HSE06-D3(BJ)//r2SCAN+rVV10 run on Si(001)-(2×1)-H surface with the in-plane lattice strained +1.5% from its unstrained value, reaction SiH4(g) + H* → SiH3* + H2(g) (exchange with a surface group; the molecule's Si atom gives one of its own H atoms to the leaving group, and takes the surface's) at a surface Si atom, 2.44 nm² cell (remark: not checked against measurements) finished: ΔE‡ (from the adsorbed state) = 2.48 eV, transition-state energy relative to the separated reactants = 2.17 eV, energy barrier of the reverse surface reaction, from adsorbed products = 2.49 eV, energetic span of the reaction path, desorption included (largest rise from any state to a later one) = 2.48 eV
r2SCAN ΔSCF on r2SCAN+rVV10 geometries run on Mo(110)-(2×1) with 0.5 ML of O in threefold hollow sites, surface O atom (bonded to 3 Mo, and to Zr of the adsorbate; 0.1 Å above the adsorbate-free surface's top heavy atom; one of 2 alike) beside reacted ZrCp(NMe2)3 (split into C9H17N2Zr (on Mo and O) and C2H6N (on Mo)), coverage 0.89 per nm² (remark: its lab check passed, but had no case like this; other products may be lower) finished: O 1s core-electron binding energy (CEBE) from E_F on a scale anchored to one measured line = 530.70 eV